r2SCAN+rVV10 run on ordered Ge0.8Sn0.1Si0.1 (No. 8) (remark: doubtful: it includes the strain energy of another functional's geometry) finished: excess enthalpy over a mechanical mixture of C2/m Ge4Si and C2/m Ge4Sn = 8.102 meV/atom